First-principles data

PBEsol ΔSCF on r²SCAN+rVV10 geometries predicts that a surface Ni atom (bonded to H and 4 Si, and to Si of the adsorbate; 0.1 Å above the adsorbate-free surface's top heavy atom) beside reacted SiH2 (split into SiH (on Ni and Si) and H (on Ni)) on bare (010) surface of NiSi (space group Pnma, b < a and b < c) (adsorbed at an areal density of 0.89/nm²) (remark: its lab check passed, but had no case like this; the thin slab distorts; the surface is metastable, as it has a lower form; other products may be lower) has a core-level Ni 2p3/2 binding-energy shift (relative to the substrate's own line) of -0.23 eV.